Computed values

We ran DFT (PBEsol) on the (11-20) facet of ZrTi2 intermetallic (space group P-6m2) (film thickness 4.7 Å) and found that its DOS within ~0.2 eV of E_F is 1.712 states/eV per atom. When rock-salt TiN (001) (film thickness 8.4 Å) is calculated with DFT (PBEsol), the DOS within ~0.2 eV of E_F is 0.523 states/eV per atom.